At the DFT (PBE) level, MgCdZnTe3 [P3m1, No. 156] shows a V/N of 33.4 Å^3/atom.
At the PET-OMat-S (machine-learned potential) level, In4BSb5 [R3m] shows a V/N of 32.8 Å^3/atom.